Calculated properties

Q: What does MS1 give for Cd5ZnSe4Te2 (Cm, No. 8) (remark: doubtful: it includes the strain energy of another functional's geometry)?
A: The formation energy is -0.6 eV/atom.

Q: What does vdW-DF-cx give for CaZrPd2 (P4/mmm) (remark: doubtful: it includes the strain energy of another functional's geometry)?
A: The formation energy is -0.7 eV/atom.